Simulation summary

r2SCAN+rVV10 on rescaled r2SCAN geometries gives P trapped at a vacancy of Mo in MoSi2 (I4/mmm) (P next to 7 Si and 1 Mo) (remark: not checked against measurements) an E_b of interstitial P to the vacancy (no ZPE, E_b > 0 for attraction) of 3.91 eV and a zero-point-corrected vacancy binding energy E_bind of interstitial P (ZPE from r2SCAN, positive when binding is favorable) of 3.93 eV.